PBEsol gives BN: monolayer hexagonal BN with 2 N removed, structure 40c8a9 an energy difference ΔE with respect to the starting configuration of 2.87 eV.